According to HSE06, SrHfAu2 (space group P4/mmm) has an average DOS within approximately ±0.2 eV of the Fermi level of 0.554 states/eV per atom.
At the HSE06 level, Rh10NiPt (space group I4/mmm) (remark: doubtful) shows an atomic volume of 13.6 Å^3/atom.
At the HSEsol level, WGe (space group P213) (-4.5% uniaxial strain along [111]) shows a calculated energy gap of 0.00 eV.
According to BEEF-vdW, C₂H₃AuClN (space group P2₁/m, no. 11) (remark: doubtful: it relaxed to a cell whose proportions differ from the given one's by over 8%) has a calculated minimum direct band gap of 4.107 eV.
At the HSE06 level, Sr₄ZnCdP₂As₂ (space group Pm, no. 6) (remark: doubtful: the cell and its end members may not have kept one structure) shows an alloy formation enthalpy from the P21/m parent compounds Sr₂ZnPAs and Sr₂CdPAs of 12.00 meV per atom.
According to PBEsol, intermetallic YIr₂Ga₂ (space group I4/mmm, no. 139) has an atomic volume of 17.4 Å^3/atom.
According to r²SCAN+rVV10, the sodium lithium strontium selenide NaLiSrSe₂ (space group P3m1, no. 156) has an alloy formation enthalpy from the P-3m1 parent compounds Li₂SrSe₂ and Na₂SrSe₂ of 28.43 meV per atom.
At the r2SCAN level, silver aluminum telluride (space group Pmn2₁, no. 31) (+0.8% biaxial strain in the (100) plane) shows an energy relative to the unstrained structure of 0.851 meV per atom and a direction-averaged in-plane stress σip (positive for tension) of 0.552 GPa.
According to rVV10, 1T-VSe2 (space group P-3m1) (+4.5% shear strain between [1-100] and [11-20]) has a calculated energy gap of 0.00 eV.
According to PBEsol, Sr₂CN₂ClBr (space group Cm, no. 8) (remark: doubtful) has a directionally averaged hole effective mass (harmonic mean) of 1.684 m₀.
At the r2SCAN level, intermetallic ZrCuIn (space group P6₃mc, no. 186) shows an atomic volume of 19.0 Å^3/atom.
At the r²SCAN+D3(BJ) level, Si₇C (space group P-4m2, no. 115) (at 15 GPa) shows an average DOS within approximately ±0.2 eV of the Fermi level of 0.045 states/eV per atom.
According to AM05, intermetallic Cr₂Pt (space group Fd-3m, no. 227) has an atomic volume of 12.3 Å^3/atom.
According to HSEsol, intermetallic SrMg₂Y (space group P4/mmm, no. 123) has an average DOS within approximately ±0.2 eV of the Fermi level of 0.860 states/eV per atom and a mean magnitude of the group velocity on the Fermi surface of 3.779 10⁵ m/s.
According to HSE06, the barium lanthanum tantalum oxide Ba₂LaTaO₆ (space group R-3, no. 148) (+0.8% uniaxial strain along [1-100]) has a unit-cell parameter c of 14.87 angstrom, a density of 7.115 g cm⁻³, a mean distance to the closest neighbouring atom of 2.179 angstrom and a ⟨ε⊥⟩ of -0.355 %.
Experiment gives InP (F-43m) a band gap of 1.35 eV (300 K). At the HSEsol level, indium phosphide shows a calculated energy gap of 1.46 eV.